S diffusion along the Σ7 (21-30)[0001] symmetric tilt grain boundary in hcp Ru was studied in DFT (r2SCAN) (remark: this method missed its lab check), where its migration energy of the substitutional sulfur–ruthenium vacancy complex along [0001] equals 1.85 eV, its migration energy of the substitutional sulfur–ruthenium vacancy complex along [4-510] equals 2.88 eV and its barrier to sulfur migration by an interstitial or interstitialcy mechanism along [0001] equals 1.08 eV.